Crystal, Symmetry, Theory, Remark, E − E(Ibam) [meV/atom]
BeCl₂, "P3̄m1, trigonal", PBE+D3(BJ), -, 224.1
SiS₂, "P2₁/c, monoclinic", r²SCAN+D3(BJ), doubtful: it includes the strain energy of another functional's geometry, -6.82
HT-clinoenstatite MgSiO₃, -, PBE+D3(BJ), -, -72.78